DFT results

## orthorhombic CdZn4S3Te2 (010) in No. 44, 4.1 Å film
r2SCAN results
mean nearest-neighbor separation: 2.344 Å
slab thickness between the outermost nuclei: 7.289 Å
shortest interatomic distance: 2.231 Å

## In4Se3S in P1
vdW-DF3-opt2 results
calculated band gap: 0.96 eV

## Y3CBi in P4/mbm, (100) surface, 10.3 Å film
PBEsol results
vacuum work function: 2.82 eV

## tetragonal Pd3NiS4 in No. 84, neutral vacant Ni site, 32-atom cell, from the pure elements
HSE06 results
remark: doubtful: it includes the strain energy of another functional's geometry
E_form: 3.91 eV

## rhombohedral MgCd2Zn2Se5 (11-20) in No. 160, 8.3 Å film
LDA results
CBM depth below vacuum: 4.41 eV

## monoclinic Tl2Pb2Se3 (110) in No. 12, 12.4 Å film
HSE06 results
calculated smallest valence-to-conduction band gap at the same k-point: 1.774 eV

## monoclinic HfNb2Sn (100) in No. 11, 4.2 Å film
HSE12 results
vacuum work function: 3.95 eV

## monoclinic In7P2As2Sb3 in No. 8
HSEsol results
calculated E_LUMO − E_HOMO: 0.000 eV

## rhombohedral RhPd3As8 in No. 148
LDA results
density of states N(E) averaged over approximately E_F ± 0.4 eV: 0.338 states/eV per atom

## monoclinic HfTaSnSe6 in No. 8, atomically thin sheet, 2 layers
rVV10 results
cleavage energy E_cl: 0.42 J m⁻²

## orthorhombic SrZnOTe (100) in No. 36, 6.4 Å film
HSE06 results
ionization potential: 5.35 eV

## cubic CsLiSeO4 in No. 216
HSE06 results
average electron effective mass: 0.57 m_e

## trigonal MgPb2S3 (11-20) in No. 164, 12.0 Å film
LDA results
remark: doubtful: it includes the strain energy of another functional's geometry
surface energy per unit area: 0.79 J m⁻²

## orthorhombic Sr5Zn6 in No. 65, neutral vacant Zn site (site 2 of 3), 33-atom cell, Sr-rich
HSE06 results
remark: doubtful: it includes the strain energy of another functional's geometry
E_form: 0.33 eV

## YB4 in P4/mbm, (101) surface, 3.5 Å film
HSE12s results
vacuum work function: 4.11 eV
measured: YB4 (phase not stated): work function 3.45 eV (1890 K, effective work function, approximate, thermionic emission)

## tetragonal Mg2Sc2Au3Zn in No. 115, neutral vacant Au site (site 3 of 3), 32-atom cell
r2SCAN+SOC results
density of states N(E) averaged over approximately E_F ± 0.4 eV: 0.493 states/eV per atom

## Hf5Ga2N3 in R-3m, neutral Hf interstitial, 40-atom cell, from the pure elements
GAM results
remark: doubtful: it includes the strain energy of another functional's geometry
E_form: 3.15 eV

## rhombohedral Al5P2AsSb2 in No. 160
r2SCAN results
harmonic mean of the directional hole effective masses: 0.295 m_e

## cubic VW (111) in No. 227, 14.1 Å film
MGGAC results
density of states N(E) averaged over approximately E_F ± 0.2 eV: 0.889 states/eV per atom

## triclinic CdHg2Zn2Te5 in No. 1, Sn-on-Zn substitution (site 2 of 2), 1 in 6
r2SCAN results
a: 4.590 Å
unit-cell parameter b: 4.590 Å
c-axis length: 18.51 Å
average distance from the impurity site to the 4 nearest atoms: 3.061 Å
per-atom volume change ΔV/V_0: 2.626 %

## tetragonal MnCo3Ga4 in No. 123
PET-OMat-S (machine-learned potential) results
elastic tensor component C44: 92.39 GPa
ν_H: 0.308
polycrystalline longitudinal sound velocity: 5.228 km s⁻¹
transverse elastic wave velocity in the polycrystal: 2.752 km s⁻¹
Debye temperature from elastic constants: 396.4 K

## trigonal cesium hexachloroplumbate(IV) (Cs2PbCl6) in No. 164
SevenNet-l3i5 (machine-learned potential) results
remark: doubtful: it relaxed to a cell whose proportions differ from the given one's by over 8%
formation enthalpy: -1.37 eV per atom

## BaFeSi3, thin film exposing the (100) face, about 8 Å thick (on the ordered crystal's own axes), with Ni for the outermost Fe
PBEsol results
density of states N(E) averaged over approximately E_F ± 0.2 eV: 0.625 states/eV per atom

## tetragonal SrAg2GaSn in No. 107, Zn-on-Ag substitution, 1 in 10
r2SCAN+rVV10 results
remark: doubtful: it includes the strain energy of another functional's geometry
ΔE_sub: -0.17 eV